{"formula": "cubic aluminium trifluoride", "case": "-3% biaxial strain in the (001) plane, other dimensions held", "xc": "DFT-r2SCAN", "E(ε) − E(0) [meV/atom]": 28.86, "average of the two in-plane principal stresses (tension taken as positive) [GPa]": -13.48}
{"formula": "ordered Cd0.4Zn0.6Se0.8Te0.2", "sg": "Imm2", "case": "-1.5% biaxial strain in the (001) plane", "xc": "DFT-PBE", "E(ε) − E(0) [meV/atom]": 2.365, "average of the two in-plane principal stresses (tension taken as positive) [GPa]": -0.874}
{"formula": "ordered BiTe0.5Se0.5", "sg": "P3m1", "case": "-1% biaxial strain in the (0001) plane", "xc": "PBE+D3(BJ)", "E(ε) − E(0) [meV/atom]": 1.341, "average of the two in-plane principal stresses (tension taken as positive) [GPa]": -0.709}
{"formula": "PbSi6C7", "sg": "R3m", "case": "-1% biaxial strain in the (0001) plane", "xc": "PET-MAD-S 1.6 (machine-learned potential)", "E(ε) − E(0) [meV/atom]": 3.357, "average of the two in-plane principal stresses (tension taken as positive) [GPa]": -4.844}
{"formula": "HfZrNb2O8", "sg": "Amm2", "case": "+2% biaxial strain in the (001) plane", "xc": "DFT-PBEsol", "E(ε) − E(0) [meV/atom]": 15.15, "average of the two in-plane principal stresses (tension taken as positive) [GPa]": 11.44}
{"formula": "ordered Ge0.5Si0.5C", "sg": "R3m", "case": "-1% biaxial strain in the (11-20) plane", "xc": "GFN1-xTB (tight binding)", "E(ε) − E(0) [meV/atom]": 3.114, "average of the two in-plane principal stresses (tension taken as positive) [GPa]": -4.292}
{"formula": "ordered Ga0.625Al0.375Se", "sg": "P3m1", "case": "+3.38% shear strain between [1-100] and [0001]", "xc": "PBE+D3(BJ)", "E(ε) − E(0) [meV/atom]": 0.809, "shear component of the stress tensor [GPa]": 0.318}
{"formula": "ordered Ba0.5Sr0.5ZrO3", "sg": "Pmm2", "case": "-1% uniaxial strain along [100]", "xc": "rigid-ion Morse (force field)", "remark": "doubtful", "E(ε) − E(0) [meV/atom]": 1.712, "uniaxial stress (tension positive) [GPa]": -3.835}
{"formula": "2H delafossite copper indium oxide", "case": "-1.2% biaxial strain in the (0001) plane", "xc": "DFT (LDA)", "E(ε) − E(0) [meV/atom]": 2.388, "average of the two in-plane principal stresses (tension taken as positive) [GPa]": -2.465}
{"formula": "ordered Cd0.5Zn0.5S0.5Se0.5", "sg": "R3m", "case": "+1% biaxial strain in the (0001) plane", "xc": "PET-OMat-S (machine-learned potential)", "E(ε) − E(0) [meV/atom]": 1.485, "average of the two in-plane principal stresses (tension taken as positive) [GPa]": 0.930}
{"formula": "ordered AlP0.5As0.5", "sg": "P-4m2", "case": "+2.4% biaxial strain in the (001) plane, other dimensions held", "xc": "DFT-PBE", "E(ε) − E(0) [meV/atom]": 12.74, "average of the two in-plane principal stresses (tension taken as positive) [GPa]": 3.674}
{"formula": "tungsten(IV) sulfide (WS2)", "case": "two-dimensional (2D) nanosheet, -0.8% biaxial strain in its plane", "xc": "WC", "E(ε) − E(0) [meV/atom]": 2.128, "mean in-plane stress (σ_xx + σ_yy)/2 (negative in compression) [N/m]": -1.506}
{"formula": "ordered Si0.5Ge0.5", "sg": "Cm", "case": "+2.4% uniaxial strain along [010]", "xc": "DFT-PBEsol", "E(ε) − E(0) [meV/atom]": 5.261, "uniaxial stress (tension positive) [GPa]": 3.238}
{"formula": "BiInCu3Ni3", "sg": "Pm", "case": "-0.5% biaxial strain in the (001) plane", "xc": "SevenNet-l3i5 (machine-learned potential)", "remark": "doubtful: it relaxed to a cell whose proportions differ from the given one's by over 8%", "E(ε) − E(0) [meV/atom]": 0.299, "average of the two in-plane principal stresses (tension taken as positive) [GPa]": -0.671}
{"formula": "Al10CoMo", "sg": "R-3", "case": "+2.4% biaxial strain in the (0001) plane", "xc": "EAM (force field)", "remark": "doubtful: it relaxed to a cell whose proportions differ from the given one's by over 8%", "E(ε) − E(0) [meV/atom]": 7.802, "average of the two in-plane principal stresses (tension taken as positive) [GPa]": 2.915}
{"formula": "alpha-Fe2O3", "sg": "R-3c", "case": "+3% biaxial strain in the (0001) plane", "xc": "DFT-r2SCAN", "E(ε) − E(0) [meV/atom]": 20.66, "average of the two in-plane principal stresses (tension taken as positive) [GPa]": 11.04}